crystal	space group	case	theory	remark	maximum zone-center phonon frequency (no LO-TO splitting) [cm^-1]	lab value
γ-GaSe	R3m	+1% uniaxial strain along [1-100]	DFT (LDA)	without LO-TO splitting	311	unstrained GaSe (γ, R3m): highest zone-centre phonon 307.4 cm⁻¹ (single crystal, 298 K, A1 mode, Raman scattering)